Simulation summary

Compound, Symmetry, System, Functional, Remark, Formation energy [eV]
GaInSc₂N₄, "R3m, rhombohedral", "In_Ga⁰, 32-site supercell, all Δμ = 0 relative to the elemental phases", r2SCAN+D3(BJ)-ATM, -, 0.7
ZnNiIrSr, "R3m, rhombohedral", "V_Sr⁰, 32-site supercell, all Δμ = 0 relative to the elemental phases", GGA-PBEsol, -, 3.0
Pb₄SSe₃, "Pmm2, orthorhombic", "Cuᵢ⁰, 32-site supercell, all Δμ = 0 relative to the elemental phases", rVV10, -, 1.2
Mg3Zn8Ga, Cm, "neutral Zn vacancy (site 4 of 6), 36-atom cell, from the pure elements", PET-OMAD-S (machine-learned potential), -, 0.3
Al₇AgLa₂, "P4̄m2, tetragonal", "La_Al⁰ (site 2 of 5), 40-site supercell, all Δμ = 0 relative to the elemental phases", r²SCAN, -, 2.3
LiSbS₂, "R3̄, rhombohedral", "Cuᵢ⁰, 48-site supercell, all Δμ = 0 relative to the elemental phases", optB86b-vdW, doubtful: it includes the strain energy of another functional's geometry, 0.2
Ga₆RhIr₂, "P3̄m1, trigonal", "Ga_Rh⁰, 36-site supercell, all Δμ = 0 relative to the elemental phases", MACE-MPA-0 (machine-learned potential), -, 0.9
Ga₄ZnIr, "I4/mcm, tetragonal", "Hᵢ⁰, 24-site supercell, all Δμ = 0 relative to the elemental phases", GGA-PBEsol, -, 0.2